Simulation summary

## MnN (space group No. 119)
PET-OMat-S (machine-learned potential) results
volume: 10 Å³/atom